Computed values

formula, space group, case, method, substitutional energy [eV]
La2Pt5Zn5, "Pmmm, orthorhombic", "Co-for-Pt substitution (Co(Pt)) (next to 6 Zn), 1/10 substitution", r2SCAN+rVV10, 2.14